Simulation summary

Q: What does r2SCAN give for an O atom (bonded to 1 In and 2 Zn; 2.84 Å from the defect) at an O vacancy holding one H (charge -1; as H on metal; the missing O was bonded to 1 Ga and 2 Zn; nearest metals Ga at 1.8 Å, Zn at 2.3 Å, Zn at 2.7 Å, In at 3.1 Å and Ga at 3.8 Å) in a-InGaZnO4 at a low density of 4.75 g/cm³ (remark: such values missed their lab check; a learned potential made the glass; metals trap two of the electrons, and in HSE06 such forms are almost never as stable as charge +1)?
A: The C_Q(¹⁷O) is 5.42 MHz and the η (EFG) is 0.36.